First-principles data

| Formula | Space group | Functional | Splitting of the top two valence bands [eV] |
|---|---|---|---|
| Sn2PdBa3O9 | No. 164 | r²SCAN | 0.00 |
| HgAg2SiS4 | No. 31 | r²SCAN | 0.15 |